Calculated properties

At the HSE06 level, the (112̄0) surface of NiAs-type ScTe (film 14.1 angstroms in thickness) (remark: doubtful: it includes the strain energy of another functional's geometry) shows a specific surface energy of 0.7 J/m².

According to r²SCAN, the (010) surface of LaYPd₂In₄ (Amm2) (film 4.6 angstroms in thickness) (remark: doubtful) has a density of electronic states g(E) within roughly 0.2 eV on either side of the Fermi level of 0.476 states/eV per atom.

At the LDA level, the (112̄0) surface of C40 NbSi₂ (film 8.7 angstroms in thickness) (remark: doubtful: it includes the strain energy of another functional's geometry) shows a specific surface energy of 2.4 J/m².

According to r²SCAN, a neutral Pb-on-Te antisite (next to 4 Pb and 2 Sn) in PbSnTe2 (Pmma) (32-atom cell, from the pure elements) has a defect formation enthalpy ΔHf of 1.7 eV.

According to HSE06, Zr substituting for Sc (next to 5 Cl and 1 Co) in Sc7CoCl12 (R-3) (1 in 14) has a calculated largest Eg near the Fermi energy of 0.781 eV, a calculated occupied-unoccupied gap of 0.781 eV, a net spin magnetisation per cell of 1 μ_B and a largest local spin magnetic moment μ_spin of 0.511 μ_B.

At the r²SCAN level, Zn₈Se₄TeS₃ (R3m) shows an atomic volume of 22 Å^3/atom.

At the r2SCAN+rVV10 level, Cl substituting for O (site 1 of 3) in RuO2 (C2/m) (1 in 24) shows a density of electronic states g(E) within roughly 0.4 eV on either side of the Fermi level of 0.555 states/eV per atom.

At the MACE-MPA-0 (machine-learned potential) level, Ca₂GeP₂ (Cmc2₁) (remark: doubtful: the cell is unstable against strain in DFT) shows a bulk modulus B0 of 52 GPa.